ωB97M(2)//PBE0-D3(BJ) run on the gas-phase reaction PH2(NCO) → PH2 + NCO (remark: not checked against measurements) finished: bond dissociation enthalpy at 298 K = 354.4 kJ/mol